With scalar-relativistic Hartree-Fock, we obtain for a two-atom system of uncharged Na and Sn in free space (CM-frame energies, classical scattering off the repulsive wall of the lowest electronic state found) (remark: not checked against measurements) a diffusion cross section at 100 eV of 3.65 Å², a diffusion cross section at 300 eV of 2.20 Å², a diffusion cross section at 1000 eV of 1.07 Å² and a diffusion cross section at 3000 eV of 0.503 Å².
Calculations on an isolated pair of neutral C and Tl atoms (lowest electronic state found, classical scattering by the repulsive part of the potential, by centre-of-mass energy) with scalar-relativistic LDA (remark: not checked against measurements) yield a diffusion cross section at 100 eV of 2.89 Å², a diffusion cross section at 300 eV of 1.72 Å², a diffusion cross section at 1000 eV of 0.867 Å² and a diffusion cross section at 3000 eV of 0.402 Å².
Calculations on an isolated pair of neutral P and V atoms (lowest electronic state found, classical scattering by the repulsive part of the potential, by centre-of-mass energy) with scalar-relativistic CCSD(T) (remark: not checked against measurements; less sure, as one determinant describes the pair poorly) yield a diffusion cross section at 100 eV of 3.10 Å², a diffusion cross section at 300 eV of 1.86 Å², a diffusion cross section at 1000 eV of 0.858 Å² and a diffusion cross section at 3000 eV of 0.382 Å².
With scalar-relativistic MP2, we obtain for an isolated pair of neutral Ne and Ru atoms (lowest electronic state found, classical scattering by the repulsive part of the potential, by centre-of-mass energy) (remark: not checked against measurements) a diffusion cross section at 100 eV of 3.12 Å², a diffusion cross section at 300 eV of 1.80 Å², a diffusion cross section at 1000 eV of 0.914 Å² and a diffusion cross section at 3000 eV of 0.429 Å².
Calculations on a two-atom system of uncharged Si and Cr in free space (CM-frame energies, classical scattering off the repulsive wall of the lowest electronic state found) with scalar-relativistic CCSD(T) (remark: not checked against measurements; less sure, as one determinant describes the pair poorly) yield a diffusion cross section at 300 eV of 1.80 Å², a diffusion cross section at 1000 eV of 0.825 Å² and a diffusion cross section at 3000 eV of 0.371 Å².
Calculations on an isolated pair of neutral Zn and W atoms (lowest electronic state found, classical scattering by the repulsive part of the potential, by centre-of-mass energy) with scalar-relativistic LDA (remark: not checked against measurements) yield a diffusion cross section at 100 eV of 4.33 Å², a diffusion cross section at 300 eV of 2.79 Å², a diffusion cross section at 1000 eV of 1.60 Å² and a diffusion cross section at 3000 eV of 0.908 Å².
With scalar-relativistic PBE0, we obtain for an isolated pair of neutral Cr and Tl atoms (lowest electronic state found, classical scattering by the repulsive part of the potential, by centre-of-mass energy) (remark: not checked against measurements) a diffusion cross section at 100 eV of 4.83 Å², a diffusion cross section at 300 eV of 2.95 Å², a diffusion cross section at 1000 eV of 1.62 Å² and a diffusion cross section at 3000 eV of 0.886 Å².
Calculations on a two-atom system of uncharged As and Se in free space (CM-frame energies, classical scattering off the repulsive wall of the lowest electronic state found) with scalar-relativistic PBE0 (remark: not checked against measurements) yield a diffusion cross section at 100 eV of 4.06 Å², a diffusion cross section at 300 eV of 2.50 Å², a diffusion cross section at 1000 eV of 1.39 Å² and a diffusion cross section at 3000 eV of 0.723 Å².
With scalar-relativistic PBE0, we obtain for a two-atom system of uncharged B and Br in free space (CM-frame energies, classical scattering off the repulsive wall of the lowest electronic state found) (remark: not checked against measurements) a diffusion cross section at 100 eV of 2.36 Å², a diffusion cross section at 300 eV of 1.25 Å², a diffusion cross section at 1000 eV of 0.551 Å² and a diffusion cross section at 3000 eV of 0.221 Å².
With scalar-relativistic r2SCAN, we obtain for a two-atom system of uncharged N and Y in free space (CM-frame energies, classical scattering off the repulsive wall of the lowest electronic state found) (remark: not checked against measurements) a diffusion cross section at 100 eV of 2.53 Å², a diffusion cross section at 300 eV of 1.53 Å², a diffusion cross section at 1000 eV of 0.723 Å² and a diffusion cross section at 3000 eV of 0.317 Å².
Calculations on a two-atom system of uncharged In and Xe in free space (CM-frame energies, classical scattering off the repulsive wall of the lowest electronic state found) with scalar-relativistic ωB97M-V (remark: not checked against measurements) yield a diffusion cross section at 100 eV of 5.89 Å², a diffusion cross section at 300 eV of 3.72 Å², a diffusion cross section at 1000 eV of 2.11 Å² and a diffusion cross section at 3000 eV of 1.13 Å².
With scalar-relativistic CCSD(T), we obtain for a two-atom system of uncharged Kr and Sb in free space (CM-frame energies, classical scattering off the repulsive wall of the lowest electronic state found) (remark: not checked against measurements) a diffusion cross section at 100 eV of 5.39 Å², a diffusion cross section at 300 eV of 3.29 Å², a diffusion cross section at 1000 eV of 1.81 Å² and a diffusion cross section at 3000 eV of 0.945 Å².
With scalar-relativistic ωB97M-V, we obtain for a two-atom system of uncharged As and Pb in free space (CM-frame energies, classical scattering off the repulsive wall of the lowest electronic state found) (remark: not checked against measurements) a diffusion cross section at 100 eV of 5.03 Å², a diffusion cross section at 300 eV of 3.27 Å², a diffusion cross section at 1000 eV of 1.88 Å² and a diffusion cross section at 3000 eV of 1.03 Å².
With scalar-relativistic Hartree-Fock, we obtain for an isolated pair of neutral Ag and In atoms (lowest electronic state found, classical scattering by the repulsive part of the potential, by centre-of-mass energy) (remark: not checked against measurements) a diffusion cross section at 100 eV of 5.45 Å², a diffusion cross section at 300 eV of 3.51 Å², a diffusion cross section at 1000 eV of 1.95 Å² and a diffusion cross section at 3000 eV of 1.07 Å².
With scalar-relativistic PBE0, we obtain for a two-atom system of uncharged N and Ar in free space (CM-frame energies, classical scattering off the repulsive wall of the lowest electronic state found) (remark: not checked against measurements) a diffusion cross section at 100 eV of 2.05 Å², a diffusion cross section at 300 eV of 1.17 Å², a diffusion cross section at 1000 eV of 0.483 Å² and a diffusion cross section at 3000 eV of 0.189 Å².
With scalar-relativistic LDA, we obtain for a two-atom system of uncharged Co and Kr in free space (CM-frame energies, classical scattering off the repulsive wall of the lowest electronic state found) (remark: not checked against measurements) a diffusion cross section at 100 eV of 3.70 Å², a diffusion cross section at 300 eV of 2.34 Å², a diffusion cross section at 1000 eV of 1.30 Å² and a diffusion cross section at 3000 eV of 0.661 Å².
With scalar-relativistic r2SCAN, we obtain for a two-atom system of uncharged Ti and Ga in free space (CM-frame energies, classical scattering off the repulsive wall of the lowest electronic state found) (remark: not checked against measurements) a diffusion cross section at 100 eV of 3.60 Å², a diffusion cross section at 300 eV of 2.14 Å², a diffusion cross section at 1000 eV of 1.08 Å² and a diffusion cross section at 3000 eV of 0.555 Å².
Calculations on a two-atom system of uncharged Cl and Y in free space (CM-frame energies, classical scattering off the repulsive wall of the lowest electronic state found) with scalar-relativistic ωB97M-V (remark: not checked against measurements) yield a diffusion cross section at 100 eV of 4.19 Å², a diffusion cross section at 300 eV of 2.47 Å², a diffusion cross section at 1000 eV of 1.19 Å² and a diffusion cross section at 3000 eV of 0.568 Å².
Calculations on a two-atom system of uncharged Ru and Pd in free space (CM-frame energies, classical scattering off the repulsive wall of the lowest electronic state found) with scalar-relativistic CCSD(T) (remark: not checked against measurements; less sure, as one determinant describes the pair poorly) yield a diffusion cross section at 100 eV of 4.64 Å², a diffusion cross section at 300 eV of 3.06 Å², a diffusion cross section at 1000 eV of 1.81 Å² and a diffusion cross section at 3000 eV of 0.994 Å².
With scalar-relativistic ωB97M-V, we obtain for an isolated pair of neutral B and C atoms (lowest electronic state found, classical scattering by the repulsive part of the potential, by centre-of-mass energy) (remark: not checked against measurements) a diffusion cross section at 100 eV of 1.05 Å², a diffusion cross section at 300 eV of 0.450 Å², a diffusion cross section at 1000 eV of 0.156 Å² and a diffusion cross section at 3000 eV of 0.0469 Å².
Calculations on a two-atom system of uncharged S and Sn in free space (CM-frame energies, classical scattering off the repulsive wall of the lowest electronic state found) with scalar-relativistic ωB97M-V (remark: not checked against measurements) yield a diffusion cross section at 100 eV of 4.14 Å², a diffusion cross section at 300 eV of 2.49 Å², a diffusion cross section at 1000 eV of 1.31 Å² and a diffusion cross section at 3000 eV of 0.631 Å².
Calculations on a two-atom system of uncharged H and Sr in free space (CM-frame energies, classical scattering off the repulsive wall of the lowest electronic state found) with scalar-relativistic Hartree-Fock (remark: not checked against measurements) yield a diffusion cross section at 100 eV of 1.14 Å², a diffusion cross section at 300 eV of 0.483 Å², a diffusion cross section at 1000 eV of 0.157 Å² and a diffusion cross section at 3000 eV of 0.0494 Å².
With scalar-relativistic ωB97M-V, we obtain for a two-atom system of uncharged Ta and Bi in free space (CM-frame energies, classical scattering off the repulsive wall of the lowest electronic state found) (remark: not checked against measurements) a diffusion cross section at 100 eV of 6.09 Å², a diffusion cross section at 300 eV of 3.96 Å², a diffusion cross section at 1000 eV of 2.31 Å² and a diffusion cross section at 3000 eV of 1.34 Å².
With scalar-relativistic MP2, we obtain for an isolated pair of neutral O and La atoms (lowest electronic state found, classical scattering by the repulsive part of the potential, by centre-of-mass energy) (remark: not checked against measurements) a diffusion cross section at 100 eV of 2.99 Å², a diffusion cross section at 300 eV of 1.90 Å² and a diffusion cross section at 1000 eV of 0.935 Å².